Simulation summary

RPBE//r2SCAN+rVV10 run on silicon (100) surface in the 2×1 reconstruction with one hydrogen atom at each end of every dimer, etch step (*Si)2(*SiH)SiH + H(g) → (*Si)(*SiH)SiH2 + *Si• (H• breaking the Si-Si back bond; biaxially strained by +2%), simulation box with 1.23 nm² in-plane area (remark: not checked against measurements) finished: reaction energy ΔE_r (product relative to isolated reactants) = -0.89 eV
PW6B95-D3(BJ)//ωB97X-D3(BJ) run on ligand redistribution HfF4(g) + In(CH3)3(g) → Hf(CH3)F3(g) + In(CH3)2F(g) (remark: not checked against measurements) finished: ΔH_rxn at 298 K = 89.5 kJ/mol